HfZrGe2O8 (I-4m2, #119) (-1.5% biaxial strain parallel to (100)) was studied in DFT-PBEsol, where its minimum optical phonon frequency ω_min at the Γ point (imaginary modes negative) equals 75.82 1/cm, its ε∞ (isotropic average) equals 4.406 and its static refractive index n(0) averaged over directions equals 2.099. ZrRu3C (Pm-3m) was studied in optB86b-vdW, where its minimum optical phonon frequency ω_min at the Γ point (imaginary modes negative) equals 160.6 1/cm. CrNi2Ag (P4/mmm) (at 2.5 GPa) was studied in hybrid DFT (HSE06), where its minimum optical phonon frequency ω_min at the Γ point (imaginary modes negative) equals 101.8 1/cm. Hf2CSb (P6_3/mmc, #194) was studied in DFT-PBEsol, where its minimum optical phonon frequency ω_min at the Γ point (imaginary modes negative) equals 59.00 1/cm. AuCd-type MoPt (sheared by +1.2% between the [010] and [001] axes) was studied in DFT (r2SCAN), where its minimum optical phonon frequency ω_min at the Γ point (imaginary modes negative) equals 95.36 1/cm. When unstrained LiNbO3 (R3c) is measured, the electronic permittivity is 4.5 (single crystal, at 1060 nm, square of refractive index at 1.06 um), the refractive index is 2.3 (at 515 nm) and the size of the birefringence is 0.09 (single crystal, at 589 nm). ilmenite-type LiNbO3 (R-3) (-0.5% biaxial strain in the (0001) plane) was studied in DFT (r2SCAN), where its minimum optical phonon frequency ω_min at the Γ point (imaginary modes negative) equals 174.6 1/cm, its ε∞ (isotropic average) equals 4.158, its static refractive index n(0) averaged over directions equals 2.039 and its extraordinary minus ordinary refractive index equals -0.385. Within PET-OMAD-S (machine-learned potential), Cd3Sn2S3Se2 (R3m, #160) (pressurized to 2 GPa) is found to have a minimum optical phonon frequency ω_min at the Γ point (imaginary modes negative) of 46.15 1/cm. cadmium carbodiimide (R-3m, #166) (sheared by +3.6% between the [11-20] and [1-100] axes) was studied in r2SCAN+D3(BJ), where its minimum optical phonon frequency ω_min at the Γ point (imaginary modes negative) equals 191.7 1/cm, its ε∞ (isotropic average) equals 4.154 and its static refractive index n(0) averaged over directions equals 2.038. Within DFT-PBEsol, Cu2HgZrSe2Te2 (Fmm2, #42) is found to have a minimum optical phonon frequency ω_min at the Γ point (imaginary modes negative) of 20.86 1/cm. PbSnS2 (R3m, #160) was studied in revPBE0, where its minimum optical phonon frequency ω_min at the Γ point (imaginary modes negative) equals 36.43 1/cm. Within DFT (r2SCAN), SnGeSi4 (P3m1, #156) (uniaxially strained by -1.6% along [0001]) is found to have a minimum optical phonon frequency ω_min at the Γ point (imaginary modes negative) of 41.91 1/cm. PtZnGe4N4 (P4_2/mcm, #132) was studied in DFT (r2SCAN) (remark: doubtful: two programs disagree under PBEsol), where its minimum optical phonon frequency ω_min at the Γ point (imaginary modes negative) equals -94.60 1/cm. CaNiLiGa (R3m, #160) (with the lattice vectors of SrNiLiGa) was studied in PET-OMat-S (machine-learned potential), where its minimum optical phonon frequency ω_min at the Γ point (imaginary modes negative) equals 102.5 1/cm. NaLiBe2Sb2 (P-3m1, #164) (uniaxially strained by +3.6% along [11-20]) was studied in hybrid DFT (HSE06), where its minimum optical phonon frequency ω_min at the Γ point (imaginary modes negative) equals 52.76 1/cm. Within DFT (r2SCAN), SrAu2Zn (R-3m, #166) (with the lattice vectors of SrRh2Zn) is found to have a minimum optical phonon frequency ω_min at the Γ point (imaginary modes negative) of 72.97 1/cm, an ab-plane electron-phonon resistivity at room temperature of 8.568 μΩ cm, a phonon-limited electrical resistivity ρc at room temperature of 39.00 μΩ cm, an electron-phonon interaction constant lambda of 0.379 and an electronic MFP λe (T = 300 K) of 11.92 nm. Within DFT-PBEsol, L12 CrNi3 (Pm-3m, #221) (uniaxially strained by +1% along [001]) is found to have a minimum optical phonon frequency ω_min at the Γ point (imaginary modes negative) of 214.4 1/cm.